DFT results

Calculations on one impact of a neutral 50 eV Ar atom on β-Si3N4(0001) with 6.0 NH2 and 6.0 NH per nm², after 6.0 exchanges per nm² of NH2 for Cl (incident along the normal, aimed at a point 0.1 Å from the highest Si atom, on a line that passes 1.00 Å from Cl 1.7 Å above the top and 0.10 Å from Si 0.1 Å below the top, slab at 0 K, depths below the host's highest atom, negative above it) with r2SCAN molecular dynamics (remark: one trajectory, not a mean) yield a ΔE_pot at 320.9 fs of 14.80 eV.
Calculations on the recoil ejection of HfCl from the surface of rearranged form of bare monoclinic HfO2(001), then modified (added HCl: 5.7 per nm²) (kick along the outward normal to the group HfCl as a whole, which has 5 Hf-O and 1 Hf-Cl bonds to the surface and whose Hf lies 2.21 Å below the highest atom, 1.06 nm² cell at 0 K, one trajectory after a recoil of 15.44 eV) with r2SCAN molecular dynamics (remark: may be off, as the trajectory didn't conserve energy well) yield a ΔE_pot at 162.95 fs of 10.07 eV, a ΔE_pot at 220.01 fs of 10.09 eV, a ΔE_pot at 279.72 fs of 10.25 eV and a ΔE_pot at 339.57 fs of 10.15 eV.
With r2SCAN molecular dynamics, we obtain for the recoil ejection of Si(SiH)F2 from the surface of H-terminated Si(111) (one H per surface Si) after addition of 1.7 HF per nm² (Si(SiH)F₂ group with 3 Si–Si bonds to the solid and its Si at 2.98 Å below the outermost atom, launched as a whole with 24.88 eV along the outward normal, 1.15 nm² surface cell, T = 0 K, single trajectory) a ΔE_pot at 7.59 fs of 0.89 eV, a ΔE_pot at 15.17 fs of 2.75 eV, a ΔE_pot at 22.83 fs of 4.60 eV, a ΔE_pot at 30.54 fs of 6.20 eV, a ΔE_pot at 39.55 fs of 7.29 eV and a ΔE_pot at 48.66 fs of 8.24 eV.
Calculations on the recoil ejection of MoCl from the surface of pristine Mo(100) after an uptake of 1.3 Cl atoms nm⁻² (MoCl kicked as a unit along the outward surface normal, shared ligands included, bound by 9 Mo-Mo and 1 Cl-Mo bonds, Mo 2.11 Å below the topmost atom, 0.79 nm² supercell, T = 0 K, one 8.232 eV recoil trajectory) with r2SCAN molecular dynamics yield a ΔE_pot at 15.9 fs of 1.35 eV, a ΔE_pot at 33.59 fs of 2.94 eV, a ΔE_pot at 53.54 fs of 4.09 eV, a ΔE_pot at 76.5 fs of 5.02 eV, a ΔE_pot at 101.5 fs of 5.71 eV and a ΔE_pot at 131 fs of 6.26 eV.